First-principles data

Within r2SCAN+rVV10, the point defect Bi_Pb in FrPbF3 (R3c) (1 of 6 replaced) is found to have a net spin moment of the cell of 1 μB and a largest spin moment on one atom of 0.494 μB.
Within revTPSS, the point defect Au_Pt in Rb3PtH5 (P4/mbm) (1 of 4 replaced) is found to have a calculated widest gap near the Fermi level of 2.569 eV and a calculated gap between filled and empty levels of 0.288 eV.
Within r2SCAN meta-GGA, the point defect Lu_Sc (8-fold site) in Sc4PtZn2Ga (R-3m) (1 of 16 replaced) is found to have a lattice constant a of 4.705 Å, a lattice constant c of 22.95 Å, a mean distance from the doped site to its 8 nearest neighbours of 2.910 Å and a change in volume per atom of 0.768 %.
a PtAg(110) slab (P4/nmm) (slab thickness = 5.9 Å) was studied in HSE06 hybrid DFT, where its work function equals 4.67 eV.
A neutral Bi vacancy in Sr3Bi2 (R-3c) (30-atom cell, Bi-rich) was studied in DFT (PBEsol), where its formation energy equals 2.90 eV.
HgZn7S4Te4 (P3m1) was studied in HSE03, where its calculated gap between filled and empty levels equals 0.123 eV.
Within DFT-LDA, Cd2Zn4S2Te3Se (C2) is found to have a calculated band gap of 0.00 eV.
a CaLaSe2(001) slab (I41/amd) (slab thickness = 8.9 Å) was studied in r2SCAN meta-GGA (remark: doubtful: the k-mesh, or the interpolation on it, may be too coarse), where its density of states within about 0.2 eV of the Fermi level equals 0.310 states/eV per atom.